Simulation summary

With DFT (PBEsol), we obtain for the NbMo (311) surface (space group Fd-3m) (7.7 Å thin film) an average DOS within approximately ±0.2 eV of the Fermi level of 1.026 states/eV per atom.
Calculations on the SrLa5In4 (110) surface (space group P4/mmm) (5.5 Å thin film) with optPBE-vdW yield an average DOS within approximately ±0.2 eV of the Fermi level of 1.191 states/eV per atom.
Calculations on the Ir4Ni5 (110) surface (space group I4/mmm) (11.0 Å thin film) with r2SCAN+rVV10 yield an average DOS within approximately ±0.2 eV of the Fermi level of 1.541 states/eV per atom.
Calculations on the LaNiBN (100) surface (space group P4/nmm) (7.4 Å thin film) with WC (remark: doubtful) yield an average DOS within approximately ±0.2 eV of the Fermi level of 0.482 states/eV per atom.